Computed values

r²SCAN predicts that a neutral Li-site vacancy (V_Li) in LiTiNO (Pmmn) (cell size N_atoms = 32) has a mean outward shift of the defect site's first shell of neighbours of 0.049 Å and a largest shift of a host atom of 0.083 Å.
HSE predicts that Ni6In2SnSb (Pmm2) has a density of states within about 0.4 eV of the Fermi level of 0.390 states/eV per atom.